Ti3Co2Cu (P-3m1) by SevenNet-l3i5 (machine-learned potential) (remark: without LO-TO splitting) → highest Γ-point phonon frequency 189 1/cm
L12 MnPd3, V_{Mn}^{0}, 32-atom supercell, Mn-rich conditions by PET-OMat-S (machine-learned potential) → formation energy 2.16 eV
Sc3Cu2Ga3 (Cmcm), Sn_{Ga} (10-fold site), site fraction 1/18 by DFT (r2SCAN) → a-axis length 4.126 Å, lattice constant b 9.909 Å, unit-cell parameter c 13.66 Å, average bond length at the dopant site (10 nearest neighbors) 2.861 Å, lattice volume change on a per-atom basis 0.989 %
chalcopyrite cadmium silicon arsenide, Mo_{Cd}, doped with 10% molybdenum by DFT (r2SCAN) → a-axis length 5.865 Å, unit-cell parameter c 11.06 Å, average bond length at the dopant site (4 nearest neighbors) 2.458 Å, lattice volume change on a per-atom basis -0.770 %